Simulation summary

α-cristobalite SiO$_2$(101) with 4.9 Q3 silanols (single Si-OH) per nm², reaction O-SiH2(NEt2)* + NH3 → O-SiH2(NH2)* + HNEt2 (co-reactant's ligand exchange; following O-H* + SiH2(NEt2)2 → O-SiH2(NEt2)* + HNEt2; the grafted Si is bonded to one O of the surface), in-plane supercell area 1.63 nm² / ωB97M-V//r2SCAN+rVV10 (remark: r2SCAN+rVV10 missed its lab check on barriers; a higher saddle may lie on the way; the saddle covers only part of the step) / ΔE‡ (from the adsorbed state): 0.67 eV / ΔE$_{TS}$ with reactants at infinite separation as reference: 0.18 eV / E$_b$,rev referenced to the adsorbed products: 0.56 eV / energetic span δE, max(E$_j$ − E$_i$) with state j after state i, desorption included: 0.67 eV
a-Al$_2$O$_3$ (7.2 OH/nm²), reaction OH* + PhPO3H2 → C6H6O3P* + H2O (PhPO3H2 = phenylphosphonic acid), in-plane cell area 1.11 nm² / ωB97M-V//r2SCAN+rVV10 (remark: r2SCAN+rVV10 missed its lab check on barriers; includes a surface proton's move; one patch of a glass that a learned potential made; the slab has a lower form) / barrier height measured from the adsorbed state: 0.36 eV
Si(100)-(2×1), with one Cl on each dimer atom, reaction Cl* + Si2H6 → SiH3* + SiH3Cl, 1.18 nm² cell / HSE06-D3(BJ)//r2SCAN+rVV10 (remark: r2SCAN+rVV10 missed its lab check on barriers; a higher saddle may lie on the way; a lower, reacted state exists; the saddle covers only part of the step) / barrier height measured from the adsorbed state: 2.33 eV
dimerized (100) face of Si$_{0.5}$Ge$_{0.5}$ (2×1 reconstruction, every dimer atom singly H-terminated), reaction PCl3 → PCl2* + Cl* (opening one of the surface's Si-Ge bonds), in-plane cell area 1.22 nm² / r2SCAN+rVV10 (remark: this method missed its lab check on barriers; a lower path may exist; one random arrangement of the alloy) / barrier height measured from the adsorbed state: 1.31 eV / ΔE‡ relative to the separated reactants: 0.98 eV
(0001)-oriented β-Si$_3$N$_4$ covered by OH and NH species at respective areal densities of 6.0 and 6.0 per nm², etch step (*N)2(*NH)SiF + HCl(g) → (*N)(*NH)SiClF + *NH (HCl breaking the Si-N back bond (to *N)), A$_{cell}$ = 1.50 nm² / rev-vdW-DF2//r2SCAN+rVV10 (remark: r2SCAN+rVV10 missed its lab check on barriers; the surface is metastable, as it has a lower form) / barrier height ΔE‡ above the adsorbed pre-reaction complex: 1.55 eV / saddle-point energy relative to the separated-reactant asymptote: 1.27 eV / reverse activation energy from an intermediate: 0.14 eV / overall energy barrier (largest rise from any state to a later one): 1.55 eV
clean GaAs(001) beta2(2x4), reaction H2(g) → H* + H* (dissociative adsorption) at the two atoms of one dimer (bare As and bare As), top-dimer site, 2.55 nm² simulation cell / r2SCAN+rVV10 (remark: this method missed its lab check on barriers) / ΔE‡ (from the adsorbed state): 2.59 eV / ΔE$_{TS}$ with reactants at infinite separation as reference: 2.50 eV / E$_a$,rev: 1.48 eV / overall energy barrier (largest rise from any state to a later one): 2.59 eV
a-HfO$_2$ (6.7 OH/nm²), reaction C4H9S* → C4H8 + S* + H* at a full inhibitor layer of butanethiol (bound by BuSH + OH* → C4H9S* + H2O; 3.3 per nm²), in-plane cell area 1.19 nm² / rev-vdW-DF2//r2SCAN+rVV10 (remark: r2SCAN+rVV10 missed its lab check on layers' densities and losses; one patch of a glass that a learned potential made) / activation energy: 2.03 eV / energy change of reaction, with the products still adsorbed: 1.10 eV / reaction energy to the separated products: 1.78 eV / product desorption energy: 0.68 eV
4H-SiC(000$\bar{1}$):H, reaction NH3(g) + H* → NH2* + H2(g) (exchange with a surface group; the two bonds swap partners) at a surface C atom, in-plane supercell area 0.98 nm² / RPBE//r2SCAN+rVV10 (remark: not checked against measurements) / ΔE‡ (from the adsorbed state): 4.47 eV / ΔE$_{TS}$ with reactants at infinite separation as reference: 4.52 eV / E$_b$,rev referenced to the adsorbed products: 3.04 eV / energetic span δE, max(E$_j$ − E$_i$) with state j after state i, desorption included: 4.52 eV
clean TiN (100) facet, reaction aniline → C6H6N* + H* (by C-H scission, on the surface's metal atoms), in-plane cell area 1.16 nm² / optB88-vdW//r2SCAN+rVV10 (remark: r2SCAN+rVV10 missed its lab check on barriers) / barrier height measured from the adsorbed state: 1.58 eV / ΔE‡ relative to the separated reactants: 0.26 eV
non-crystalline Si$_4$O$_5$N$_2$, reaction Si-N + NH3 → Si-NH2 + H-N of one molecule with one Si-N bond, attack on Si bonded to 4 N, cleaving one typical 1.71 Å bond to N that links 3 Si, at 113° and 129° to that bond / r2SCAN on r2SCAN+rVV10 geometries (remark: barely checked against measurements; a learned potential made the glass; other bonds change too; probably about 0.2 eV too low, to judge by coupled cluster on molecules; includes the molecule's move from another atom, where it may react more easily; the attacked bond doesn't fully break) / activation barrier ΔE‡ referenced to the molecule's most stable precursor state at the bond: 1.28 eV